Computed values

Q: What does G₀W₀@HSE06 give for Ca4As2S (space group I-42d)?
A: The smallest direct quasiparticle gap from G0W0 on top of HSE06 is 2.97 eV and the minimum direct gap minus fundamental gap (G0W0 on HSE06) is 0.00 eV.

Q: What does AFQMC on the volume (against r²SCAN) give for AlSiO3 (space group P-31m)?
A: The ΔV/V (AFQMC − DFT) is 0.5 %.

Task: estimate the r²SCAN result for the Cu2B2Te3S(210) surface (space group C2).
Answer: surface formation energy 0.4 J/m2

Q: What does r²SCAN give for PbTh2N2 (space group I4/mmm) (remark: the magnetic order is undecided)?
A: The net spin moment is 0.0 μB per atom.

Q: What does r²SCAN give for Y6Co2Ga (space group Immm)?
A: The crystal density is 5.35 g/cm3, the E_hull (compound itself excluded from the hull) is 19 meV atom⁻¹, the cohesion energy is 4.33 eV per atom and the N(E_F) is 0.65 per eV per atom.

Q: What does spin-polarised G₀W₀@HSE06 (with r²SCAN+U's spin-orbit coupling added) give for Rb3Mn2F7 (space group I4/mmm)?
A: The conduction band edge spin splitting (HSE06+G0W0 with SOC) is 0.00 eV, the fundamental gap from one-shot GW on top of HSE06 including spin–orbit effects is 7.55 eV and the energy of the lowest unoccupied d state above the CBM (G0W0 on HSE06, with SOC) is 2.32 eV.

Task: estimate the r²SCAN result for DyPdIn (space group P-62m).
Answer: average volume per atom 22 Å^3/atom

Task: estimate the r²SCAN result for YZnPO (space group R-3m).
Answer: rigidity modulus 62 GPa and E 156 GPa

Q: What does r²SCAN+rVV10 give for CaInP (space group P4/nmm)?
A: The average volume per atom is 25 Å^3/atom.

Q: What does learned potential, on a structure that it relaxed and DFT didn't give for the Fe3Co4Si(114) surface (space group I4/mmm)?
A: The machine-learning force field (MLFF) adsorption energy ΔE_ads of H at a geometry relaxed only with the MLFF is -0.67 eV, the machine-learning force field (MLFF) adsorption energy ΔE_ads of S at a geometry relaxed only with the MLFF is -2.43 eV and the adsorption energy of H relative to that of S from a machine-learned potential, on a structure relaxed with that potential rather than DFT is 1.75 eV.

Q: What does r²SCAN give for ZrTi2C2 (space group R-3m)?
A: The crystal density is 5.21 g/cm3, the E_hull (compound itself excluded from the hull) is 96 meV atom⁻¹, the cohesion energy is 6.86 eV per atom and the N(E_F) is 0.58 per eV per atom.

Q: What does r²SCAN give for Sr2Zn3Si (space group Cm)?
A: The E_form is -0.3 eV per atom.